* Ni2AsSe2 (P63/mmc): SCAN+rVV10 (remark: doubtful: it includes the strain energy of another functional's geometry) energy of formation -0.4 eV/atom
* Ba3HfZr2P6 (C2/m): rev-vdW-DF2 (remark: doubtful: it includes the strain energy of another functional's geometry) energy of mixing from BaZrP2 and BaHfP2 in the R-3m structure 0.807 meV/atom
* Ba4SbS2 (Cmcm): BEEF-vdW (remark: doubtful: it includes the strain energy of another functional's geometry) energy of formation -1.6 eV/atom
* Hf4NiSi (#124), neutral antisite Hf on the Ni sublattice, 24-atom supercell: r²SCAN mean outward shift of the defect site's first shell of neighbours 0.100 Å, largest shift of a host atom 0.110 Å